formula & space group & system & functional & remark & result \\
\hline
Si2GeO6 & C2 & -0.5% uniaxial strain along [010] & optB88-vdW & doubtful & directional harmonic mean hole mass ⟨1/m_h*⟩⁻¹ 3.572 mₑ \\
monoclinic O3 Pb2 Sn1 & #11 & -3.6% uniaxial deformation along [100], cell otherwise fixed & rev-vdW-DF2 & - & directional harmonic mean hole mass ⟨1/m_h*⟩⁻¹ 1.287 mₑ; energy relative to the unstrained structure 2.814 meV atom⁻¹; uniaxial stress (+ tensile, − compressive) -1.006 GPa \\